DFT results

TiSi₂ (titanium disilicide) in Cmcm (Si-rich by 0.2 at.%) was studied in PBEsol + dilute-defect thermodynamics (remark: the same calculation in r2SCAN missed its lab check on diffusion in compounds; a lower path may exist), where its effective activation energy at 300 °C of diffusion by the Ti vacancy, formation plus migration (along c) equals 4.10 eV, its effective activation energy at 300 °C of diffusion by the divacancy, formation plus migration (along c) equals 3.85 eV and its effective activation energy at 300 °C of diffusion by the Ti interstitial, formation plus migration (along c) equals 8.08 eV.
Within HISS, interstitial H near the interface of amorphous HfO2 on amorphous In2O3 (6.8 Å into the amorphous In2O3 from interface 2, bonded to 1 O at charge +1, bonded to 2 In at charge -1) (remark: one site in one model; one charge is only metastable; not converged with the cell's size; the same calculation in HSE06 missed its lab check) is found to have a transition level above valence band of amorphous In2O3 (+1/0) of 6.49 eV.
Within rev-vdW-DF2, an ordered monolayer of the carboxylic acid C12H24O2 (R-COOH → RCOO* + ½ H2, R = undecyl) on bare Ru(0001) (5.29 molecules per nm², 1 per cell) (remark: this kind of calculation missed its lab check; such changes were mostly too negative) is found to have a change in work function on coating of -1.82 eV.
Within r²SCAN molecular dynamics, one impact of a neutral 14 eV Ar atom on graphite (0001) (incident axis tilted 60° from the surface normal, two top-layer C atoms 1.80 and 0.95 Å off axis, slab T = 0 K, depth from the top host atom (+ below, − above)) (remark: one trajectory, not a mean) is found to have a kinetic energy of the projectile (at 49.2 fs) of 9.98 eV, a kinetic energy of the projectile (at 51.1 fs) of 9.75 eV, a kinetic energy of the projectile (at 70.2 fs) of 9.59 eV, a kinetic energy of the projectile (at 89.4 fs) of 9.60 eV, a kinetic energy of the projectile (at 108.4 fs) of 9.65 eV and a kinetic energy of the projectile (at 127.5 fs) of 9.64 eV.
CO loss from CF₃CO* to give CF₃* and CO* on Rh(111) with a pre-existing adlayer of 4.0 CO per nm² (surface cell area 1.01 nm²) was studied in r²SCAN+rVV10//rev-vdW-DF2 (remark: the same calculation in rev-vdW-DF2 missed its lab check on clean surfaces' barriers; the slab's lower magnetic state isn't used), where its activation barrier from the adsorbed reactant equals 1.42 eV, its reverse activation barrier from the separately adsorbed products equals 2.18 eV and its energy of the transition state less that on the clean surface, both relative to the gas equals 0.10 eV.
Within r²SCAN+SOC, cubic zirconium trialuminide (DFT-r2SCAN optimised crystal structure) is found to have a product ρλ of resistivity and mean free path (constant mean free path) of 9.75 ×10⁻¹⁶ Ω m².
Within LAK + defect scattering theory, a P-for-Ni substitution (P_Ni) in NiSi₂ (nickel disilicide) in Fm3̄m (remark: not checked against measurements; the real crystal may never be dilute in its defects) is found to have a residual resistivity in the dilute limit of 28.1 μΩ cm per at.%.
Within rev-vdW-DF2, AlF₂I adsorbed on the Al/Rh-terminated RhAl(110) surface (remark: a pose with a barely broken bond is lower; some starts fell apart, so it may be short-lived) is found to have a zero-point energy change on adsorption of 0.02 eV, a net Bader charge on the adsorbate of -0.39 e, a work function change on adsorption (one adsorbate per 1.01 nm²) of 0.49 eV and a highest harmonic wavenumber of the adsorbate of 509 cm-1.
Within HSE06 (relaxed in HSE06), an interstitial O2 molecule in amorphous In-Ga-Zn oxide (In:Ga:Zn = 1:3:6) (at a site beside a void where it rests at charge 0 as a triplet O2 molecule, with O bonded to no metal, and O bonded to Zn at 2.43 Å) (remark: a learned potential made the glass; not checked against measurements, and a related check on crystals missed; one site in one model) is found to have a transition level below conduction band (0/-2) of 0.55 eV, a transition level below conduction band (0/-1) of 0.64 eV and a transition level below conduction band (-1/-2) of 0.47 eV.
interstitial O in the subsurface of Si-terminated Mo₃Si(110) (3 O adatoms per cell (4.4 nm⁻²), the most weakly bound one moved to its preferred site between 2.15 and 4.3 Å deep while the rest remain adsorbed) was studied in BEEF-vdW on rescaled rev-vdW-DF2 geometries (remark: the same calculation in rev-vdW-DF2 missed its lab check on pure metals), where its energy relative to O on the surface equals 3.40 eV.
Within HSE06 on r²SCAN geometries, a Zn atom (bonded to 4 O at 1.86 to 2.13 Å) in amorphous In-Ga-Zn oxide (In:Ga:Zn = 4:2:3) (defect-free, quenched sample 6) (remark: such values missed their lab check; a learned potential made the glass) is found to have a quadrupole coupling C_Q of ⁶⁷Zn of 30.9 MHz.
Within r²SCAN + T-matrix and Boltzmann transport, a P-for-B substitution (P_B) in cubic boron arsenide (q = +1, S = 1/2, no scattering by free electrons or holes) (remark: this method missed its lab check on dopants that give free carriers; leaves out scattering by the defect's spin or reorientation; rough, as its electronic state depends on the k-points) is found to have a threshold defect concentration (lowering the lattice thermal conductivity at 300 K by 10%) of 4.7e+17 cm⁻³ and a threshold defect concentration (lowering the lattice thermal conductivity at 300 K by 50%) of 4.9e+18 cm⁻³.
A C atom (bonded to H and 2 N; one of 2 alike) of intact adsorbed 1,2,4-triazole on OH-terminated amorphous Al₂O₃ (7.2 OH nm⁻²) (areal coverage of 0.90 per square nanometer) was studied in PBEsol ΔSCF on r²SCAN+rVV10 geometries (remark: one small patch, and a learned potential made the glass; the surface is metastable, as it has a lower form; less sure, as electrons probably drifted into a level that the hole pulls down), where its core-level C 1s binding energy (from the vacuum level of the adsorbate-free surface, calibrated to one measured line) equals 292.01 eV.
An O atom (bonded to 2 Ga and 1 Zn; 2.78 Å from the defect) at an O vacancy holding one H (charge +1; as H on metal; the missing O was bonded to 2 Ga and 1 Zn; nearest metals Ga at 1.8 Å, Zn at 2.0 Å, Ga at 2.8 Å, Zn at 3.2 Å and In at 3.3 Å) in amorphous-phase InGaZnO₄ was studied in DFT-r2SCAN (remark: not checked against measurements; a learned potential made the glass; without the cell's charged background, about 0.2 eV higher per unit of positive charge; with the core hole its sign may differ), where its initial-state O 1s binding-energy shift (relative to its element's mean in the defect-free film) equals 0.04 eV and its initial-state O 1s binding-energy shift (relative to the same atom without the defect) equals -0.09 eV.
the bimolecular surface step on Al/Co-terminated CoAl(110) that takes Co(tmeda)Cl₂* + Al(C₂H₅)₂* to Co(tmeda)Cl* + Al(C₂H₅)₂Cl* (tmeda: tetramethylethylenediamine) was studied in harmonic transition-state theory on RPBE//rev-vdW-DF2 (remark: only an estimate, as no saddle converged), where its log10 of the backward rate constant in s⁻¹ (300 °C, per site at unit coverages) equals -1.1.
Within scalar-relativistic LDA, the tin–lead neutral-atom pair in isolation (zero of energy at infinitely separated atoms, lowest electronic state obtained) (remark: not checked against measurements; lacks spin-orbit coupling, which matters here) is found to have an interaction energy (1.2 Å apart) of 141.7 eV, an interaction energy (1.3 Å apart) of 90.51 eV, an interaction energy (1.4 Å apart) of 57.90 eV, an interaction energy (1.5 Å apart) of 36.87 eV, an interaction energy (1.6 Å apart) of 23.15 eV and an interaction energy (1.8 Å apart) of 8.153 eV.